First-principles data

## NiSi (space group Pmmn), Sn substituting for Si, 1 in 16
DFT (r2SCAN) results
remark: doubtful: the cells may differ in a second way, such as a distortion that only some of them made, so their differences needn't come from the stated change
mean density of states in a window of roughly ±0.4 eV centred on E_F: 0.291 states/eV per atom

## AlC2V4 (space group No. 63)
hybrid DFT (HSE06) results
mean density of states in a window of roughly ±0.4 eV centred on E_F: 0.382 states/eV per atom

## Pd3Te4 (space group No. 141)
AM05 results
mean density of states in a window of roughly ±0.4 eV centred on E_F: 0.563 states/eV per atom

## AuIn3Ni6Sn2 (space group No. 25), point defect Ga_Sn (site 1 of 2), 1 in every 4 substituted
mBEEF results
mean density of states in a window of roughly ±0.4 eV centred on E_F: 0.608 states/eV per atom